Calculated properties

Q: What does DFT (PBEsol) give for Mn7RuN8 [Fmmm] (closely spaced dopants) (remark: not the ground state)?
A: The density of states within about 0.4 eV of the Fermi level is 0.676 states/eV per atom, the spin polarisation near the Fermi level is -12.93 %, the net spin moment of the cell is 39.87 μB, the largest spin moment on one atom is 2.576 μB and the interaction energy of the pair (negative for attraction) is -0.051 eV.

Task: estimate the HSE12s result for CaPtGe [P31m].
Answer: density of states within about 0.4 eV of the Fermi level 0.336 states/eV per atom

Task: estimate the HSE06 hybrid DFT result for a neutral Ta-on-Fe antisite in TaFeAs [Pnma] (24-atom cell).
Answer: density of states within about 0.4 eV of the Fermi level 0.327 states/eV per atom

Task: estimate the HSE06 hybrid DFT result for a neutral tellurium-on-phosphorus antisite in La4GePTe2 [P2/m] (32-atom supercell).
Answer: density of states within about 0.4 eV of the Fermi level 0.291 states/eV per atom

Task: estimate the r²SCAN+rVV10 result for a palladium substitutional on platinum (10-fold site) in YScPt2 [P2_1/m] (1 out of 16).
Answer: density of states within about 0.4 eV of the Fermi level 0.503 states/eV per atom

Q: What does rev-vdW-DF2 give for La2Rh4AlGe3 [P-4m2]?
A: The density of states within about 0.4 eV of the Fermi level is 0.641 states/eV per atom.

Q: What does WC give for a zinc substitutional on iron (13-fold site) in ε-Fe5Al8 (1 out of 10)?
A: The density of states within about 0.4 eV of the Fermi level is 0.565 states/eV per atom, the spin polarisation near the Fermi level is -44.47 %, the net spin moment of the cell is 11.27 μB and the largest spin moment on one atom is 1.772 μB.

Q: What does r²SCAN+rVV10 give for a neutral O interstitial in HgSb2 [P-3m1] (27-atom cell)?
A: The density of states within about 0.4 eV of the Fermi level is 0.274 states/eV per atom.

Q: What does DFT-LDA give for a neutral silver-on-aluminum antisite (next to 2 Ag and 10 Al) in Ag5Al7 [P2/m] (24-atom supercell)?
A: The density of states within about 0.4 eV of the Fermi level is 0.325 states/eV per atom.

Q: What does DFT (PBEsol) give for a neutral lanthanum vacancy (next to 10 Mg and 3 Pt) in Mg4La2PtCu [Amm2] (32-atom supercell)?
A: The density of states within about 0.4 eV of the Fermi level is 0.589 states/eV per atom.

Q: What does HSE06 hybrid DFT give for Sr7CaSb2As2 [C2] (intermediate pair)?
A: The density of states within about 0.4 eV of the Fermi level is 0.414 states/eV per atom.

Q: What does SCAN+rVV10 give for ordered PtSe1.5Te0.5 [P2/m]?
A: The density of states within about 0.4 eV of the Fermi level is 0.250 states/eV per atom.

Task: estimate the DFT-LDA result for a zinc substitutional on cobalt (site 1 of 6) in CoPd [P3m1] (16.7% Zn doping).
Answer: density of states within about 0.4 eV of the Fermi level 1.663 states/eV per atom, spin polarisation near the Fermi level -11.07 %, net spin moment of the cell 4.291 μB and largest spin moment on one atom 1.890 μB

Q: What does HSE06 hybrid DFT give for an aluminum substitutional on silicon (site 1 of 2) in Nb3WSi2C6 [P3m1] (1 out of 6)?
A: The density of states within about 0.4 eV of the Fermi level is 0.302 states/eV per atom.

Task: estimate the MS-PBEl result for Sc4InC2S [P-6m2].
Answer: density of states within about 0.4 eV of the Fermi level 0.283 states/eV per atom

Q: What does rev-vdW-DF2 give for Cr2Rh [Fd-3m]?
A: The density of states within about 0.4 eV of the Fermi level is 0.893 states/eV per atom.

Task: estimate the r2SCAN meta-GGA result for a potassium substitutional on lanthanum in Mg9LaY2 [R-3m] (1 out of 4).
Answer: density of states within about 0.4 eV of the Fermi level 0.791 states/eV per atom

Q: What does HSE06 hybrid DFT give for a sulfur substitutional on nitrogen (site 3 of 6) in Zr2TiNb3N6 [P3m1] (1 out of 24)?
A: The density of states within about 0.4 eV of the Fermi level is 0.279 states/eV per atom.

Q: What does BEEF-vdW give for Sr2CuZn7 [C222]?
A: The density of states within about 0.4 eV of the Fermi level is 0.514 states/eV per atom.

Task: estimate the r2SCAN meta-GGA result for a neutral hydrogen interstitial in MgPt6Pd [Fm-3m] (32-atom supercell).
Answer: density of states within about 0.4 eV of the Fermi level 0.892 states/eV per atom

Q: What does r2SCAN meta-GGA give for Zr2Ni12Si7 [P-3]?
A: The density of states within about 0.4 eV of the Fermi level is 0.502 states/eV per atom.

Task: estimate the OFR2 result for IrCo2Al4 [Cmmm].
Answer: density of states within about 0.4 eV of the Fermi level 0.456 states/eV per atom

Q: What does DFT (PBEsol) give for CaZrIr4Si4 [P4/mmm]?
A: The density of states within about 0.4 eV of the Fermi level is 0.307 states/eV per atom.

Task: estimate the HSE06 hybrid DFT result for Sc6SeS5 [C2/m].
Answer: density of states within about 0.4 eV of the Fermi level 0.387 states/eV per atom